With vdW-DF-cx, we obtain for NaGaSSe (No. 156) (on the lattice of InGaSSe) an average DOS within approximately ±0.2 eV of the Fermi level of 0.618 states/eV per atom. With BLYP+D3, we obtain for CdZnSeTe (Pmm2) (-1.6% biaxial strain in the (100) plane) (remark: without LO-TO splitting) a maximum zone-center phonon frequency (no LO-TO splitting) of 197 cm⁻¹. Calculations on YCuOSe (R3m) with MACE-MPA-0 (machine-learned potential) yield an isotropic shear modulus μ (Hill approximation) of 20.44 GPa, a Young's modulus E in the Hill approximation of 56.29 GPa, a second-order elastic constant C11 of 164.7 GPa, a second-order elastic constant C12 of 108.4 GPa, a second-order elastic constant C13 of 38.17 GPa and a second-order elastic constant C33 of 78.04 GPa. With DFT (LDA), we obtain for SnSeTe (No. 156) (on the lattice of PtSeTe) an average DOS within approximately ±0.2 eV of the Fermi level of 0.367 states/eV per atom. With DFT-r2SCAN, we obtain for NaLiY2S4 (No. 1) (P1 order) a formation energy per atom of -2.12 eV/atom. With DFT-PBEsol, we obtain for Si3CGe2 (No. 156) (+1% biaxial strain in the (0001) plane) (remark: doubtful) an average DOS within approximately ±0.2 eV of the Fermi level of 0.130 states/eV per atom. With DFT-PBE, we obtain for InAlAsSb (No. 160) (-2.4% biaxial strain in the (0001) plane) an atomic volume of 28.8 Å³ per atom. Calculations on BaAl4 (I4/mmm) (+0.75% uniaxial strain along [001]) with PET-OMat-S (machine-learned potential) yield an atomic volume of 23.8 Å³ per atom. With DFT-PBEsol, we obtain for Li6O2ClBr (P4/mmm) a theoretical Eg of 4.52 eV. Calculations on ordered Zr0.25Ti0.75Si2 (No. 38) (-1.5% uniaxial strain along [100]) with DFT-r2SCAN yield a theoretical Eg of 0.00 eV. With LAK, we obtain for ordered Ge0.5Si0.5C (No. 186) (remark: doubtful: it includes the strain energy of another functional's geometry) a ΔE relative to the P3m1 ordered structure (25% unlike pairs) of -7.738 meV atom⁻¹. Calculations on IrCo2Si6 (No. 164) with DFT-r2SCAN yield a formation energy per atom of -0.44 eV/atom.